DFT results

* interstitial N in a stack of amorphous HfO2 between TiN(111) electrodes with 5.2 extra O per nm², 1.6 Å from the terminating plane of the electrode at interface 1, density per area 8.6×10¹³ cm⁻²: LAK (remark: one site in one model; the defect moves or rebonds away from this site; includes a wider rearrangement of the stack; not checked against measurements) E^f at EF of the metal electrode, vs. N2 molecules -3.91 eV